## the gas-phase protolysis NbBr5 + (CH3)3CNH2 → Nb((CH3)3CNH)Br4 + HBr
r2SCAN-D4//ωB97X-D3(BJ) results
remark: the same calculation in ωB97M-V missed its lab check on transition metals' reaction enthalpies
enthalpy of reaction at 298 K: 14.9 kJ/mol

## gas-phase ligand exchange between WH(CH<sub>3</sub>)<sub>5</sub> and SiH<sub>4</sub> to form WH<sub>2</sub>(CH<sub>3</sub>)<sub>4</sub> and SiH<sub>3</sub>CH<sub>3</sub>
PBE0-D3(BJ)//ωB97X-D3(BJ) results
remark: not checked against measurements
enthalpy of reaction at 298 K: -52.1 kJ/mol

## reaction of In(CH<sub>3</sub>)<sub>2</sub>(OH) with H<sub>2</sub>O to form In(CH<sub>3</sub>)(OH)<sub>2</sub> and CH<sub>4</sub> in the gas phase
PBE0-D3(BJ)//ωB97X-D3(BJ) results
enthalpy of reaction at 298 K: -49.6 kJ/mol

## protonolysis of SiH<sub>2</sub>(N(CH<sub>3</sub>)<sub>2</sub>)(OCH<sub>3</sub>) by CH<sub>3</sub>OH in the gas phase, yielding SiH(N(CH<sub>3</sub>)<sub>2</sub>)(OCH<sub>3</sub>)<sub>2</sub> and H<sub>2</sub>
ωB97M-V//ωB97X-D3(BJ) results
enthalpy of reaction at 298 K: -110.5 kJ/mol
Gibbs free energy of reaction at 100 °C and 1 bar: -92.6 kJ/mol
Gibbs free energy of reaction at 200 °C and 1 bar: -87.6 kJ/mol
Gibbs free energy of reaction at 300 °C and 1 bar: -82.8 kJ/mol
Gibbs free energy of reaction at 400 °C and 1 bar: -78.2 kJ/mol